Simulation summary

Crystal	Symmetry	Case	Theory	Remark	Result
AuPdSi2Sr	#119	uniaxial strain ∥ [110]: +2.4%	r²SCAN	-	lowest optical phonon frequency at Γ (imaginary shown as negative) 47.24 cm-1
wurtzite AsIn	-	uniaxial strain ∥ [11-20]: +1%	r²SCAN	-	strain energy Es 0.682 meV/atom; σ_uniaxial (tensile > 0) 0.764 GPa
As2HfMg	#166	-	HSE06	-	calculated E_gap 0.00 eV
Mo2N3Zr	#123	-	PBEsol	-	mean density of states in a window of roughly ±0.4 eV centred on EF 0.630 states/eV per atom
Be4SeTe3	#38	+1% isotropic strain within the (010) plane	HISS	-	calculated minimum direct band gap 2.869 eV; strain energy Es 1.539 meV/atom; average in-plane stress (tensile positive) 1.114 GPa
PtCo3Si4	R3	-	HSE06	doubtful: it includes the strain energy of another functional's geometry	formation energy -0.35 eV/atom
MgPb3Sn2Te6	#12	4 GPa	PBE0	doubtful: the k-mesh, or the interpolation on it, may be too coarse	calculated E_gap 1.13 eV
Mn4ScTi	#216	-1% isotropic strain within the (111) plane	r²SCAN	doubtful	magnetization M 0.58 μB/atom
Li2H4O2BrI	Pmm2	-0.5% uniaxial strain along [001]	GW (G₀W₀@r2SCAN)	-	calculated E_gap 6.55 eV
FeNb5	#123	-0.8% isotropic strain within the (001) plane	MACE-MPA-0 (machine-learned potential)	-	volume per atom 16.8 Å3/atom
GaNbO6Pb2	#87	-	HSE06	-	calculated E_gap 3.72 eV
FeOPdTe	#129	-	PBEsol	without LO-TO splitting	highest phonon wavenumber at q = 0 (without LO–TO splitting) 563 cm-1
Cu2InAuSn2	P-4m2	-	SevenNet-l3i5 (machine-learned potential)	-	elastic constant C11 76.38 GPa; elastic constant C12 55.27 GPa; elastic constant C13 57.40 GPa; elastic constant C33 86.59 GPa; elastic constant C44 -25.66 GPa
CaSiSnZn2	#119	-	r2SCAN+SOC	-	mean density of states in a window of roughly ±0.2 eV centred on EF 0.154 states/eV per atom
In2Al2P3Sb	Cm	-	HSE06	-	volume per atom 24.9 Å3/atom
BPt3Y	#99	-	HSE06	-	mean density of states in a window of roughly ±0.2 eV centred on EF 0.130 states/eV per atom
Mg6Te8Zr	#225	-	GW (G₀W₀@HSE06)	-	calculated E_gap 1.23 eV
BaO8SrW2	#82	-	HSE06	-	calculated E_gap 6.16 eV
PbSe2Te2Zn3	#8	-	PBEsol	-	average electron effective mass 0.16 m0
MgO3Zn2	#71	-	MACE-MPA-0 (machine-learned potential)	-	maximum zone-centre phonon frequency ω_max of the modelled cell 554.5 cm-1
AsAuSi	#160	uniaxial strain ∥ [11-20]: +3%	PET-OMAD-S (machine-learned potential)	-	volume per atom 22.6 Å3/atom
Mn2CdSi	P4/mmm	-	optPBE-vdW	-	magnetization M 1.17 μB/atom
Ag2BaTe2	#139	-	r2SCANh	-	calculated minimum direct band gap 1.576 eV
NbNi	#123	-	HSE06	-	mean density of states in a window of roughly ±0.2 eV centred on EF 0.568 states/eV per atom; ⟨vF⟩ 7.482 10⁵ m/s
NiO6RuSr	#149	-	MACE-MPA-0 (machine-learned potential)	without LO-TO splitting	highest phonon wavenumber at q = 0 (without LO–TO splitting) 631 cm-1
Bi2GeSe4	#166	-	r²SCAN	-	average electron effective mass 0.17 m0
MgAs2	I4122	-	HSE06	doubtful: it includes the strain energy of another functional's geometry	formation energy -0.43 eV/atom
AgAuIn2S4	#82	-	HSE06	-	formation energy -0.47 eV/atom
PbSi3Sn4	#160	-	PBEsol	-	mean density of states in a window of roughly ±0.2 eV centred on EF 0.157 states/eV per atom; modulus of rigidity (Hill average) 24.27 GPa; Young's modulus (Voigt–Reuss–Hill average) 62.42 GPa; elastic constant C11 81.19 GPa; elastic constant C12 34.18 GPa; elastic constant C13 27.34 GPa
LuCuSn	P63/mmc	-	PBEsol	-	lowest optical phonon frequency at Γ (imaginary shown as negative) -117.7 cm-1
L12 Ir3Nb	-	uniaxial strain ∥ [111]: +1%	r²SCAN	without LO-TO splitting	highest phonon wavenumber at q = 0 (without LO–TO splitting) 173 cm-1
Ag2O4SiZn	#7	-1.5% isotropic strain within the (001) plane	r²SCAN	-	lowest optical phonon frequency at Γ (imaginary shown as negative) 37.65 cm-1